Calculated properties

## amorphous Ga-Zn mixed oxide with a molar Ga-to-Zn ratio of 5:1, O atom (bonded to 2 Ga and 1 Zn; 3.76 Å from the defect) at an O vacancy (charge 0; the missing O was bonded to 3 Ga; nearest metals Ga at 1.5 Å, Ga at 1.6 Å, Ga at 2.8 Å, Ga at 3.1 Å and Ga at 3.7 Å)
LAK on r2SCAN geometries results
remark: such values missed their lab check; a learned potential made the glass
quadrupole coupling C_Q of ¹⁷O: 4.23 MHz